We ran PBEsol on the (10-10) surface of L11 NiCu (space group R-3m) (5.0 Å film) and found that its nearest-neighbor distance averaged over all atoms is 2.404 Å, its z_max − z_min of the slab's atomic positions is 4.201 Å and its minimum atomic pair distance r_min is 2.352 Å. We ran PBE+D3(BJ) on a 2D slab of CuGaI4 (space group #12) (1L) and found that its nearest-neighbor distance averaged over all atoms is 2.802 Å, its z_max − z_min of the atomic positions is 3.405 Å, its a-axis length is 3.996 Å and its cell parameter along the b axis is 6.901 Å. We ran PBE on the (100) surface of WMo (space group Cmmm) (7.9 Å film) and found that its nearest-neighbor distance averaged over all atoms is 2.664 Å, its z_max − z_min of the slab's atomic positions is 6.069 Å and its minimum atomic pair distance r_min is 2.633 Å. When the (010) surface of Au3In2Bi (space group C2/m) (10.8 Å film) is calculated with PBE, the nearest-neighbor distance averaged over all atoms is 2.895 Å, the z_max − z_min of the slab's atomic positions is 8.607 Å and the minimum atomic pair distance r_min is 2.854 Å. When a (11-20)-oriented surface of millerite (NiS) (9.4 Å thick film) is calculated with PBEsol, the nearest-neighbor distance averaged over all atoms is 2.181 Å, the z_max − z_min of the slab's atomic positions is 8.055 Å and the minimum atomic pair distance r_min is 2.161 Å. We ran PBEsol on a (100)-oriented surface of TiMo2RuN2 (space group #44) (8.3 Å thick film) and found that its nearest-neighbor distance averaged over all atoms is 2.039 Å, its z_max − z_min of the slab's atomic positions is 6.694 Å and its minimum atomic pair distance r_min is 1.976 Å. When the (010) surface of Ca2PtZn (space group Amm2) (8.5 Å film) is calculated with PBE, the nearest-neighbor distance averaged over all atoms is 2.735 Å, the z_max − z_min of the slab's atomic positions is 6.492 Å and the minimum atomic pair distance r_min is 2.527 Å. We ran PBEsol on a 2D slab of NbSnPtSe6 and found that its nearest-neighbor distance averaged over all atoms is 2.550 Å, its z_max − z_min of the atomic positions is 3.379 Å, its a-axis length is 3.633 Å, its cell parameter along the b axis is 18.55 Å and its average distance from Se to its 3 nearest neighbors is 2.612 Å.